Within MACE-MPA-0 (machine-learned potential), IrCoGeSi (P21) is found to have a bulk modulus B of 216 GPa.
rock-salt InN (Fm-3m) was studied in PW91, where its bulk modulus B equals 162 GPa. As measured, it has a bulk modulus of 170 GPa (rocksalt).
Cs2Pd2PtS4 (Fmmm) was studied in GGA-PBEsol, where its bulk modulus B equals 23 GPa.
orthorhombic Sn3Sb2As (Immm) was studied in LDA, where its bulk modulus B equals 64 GPa.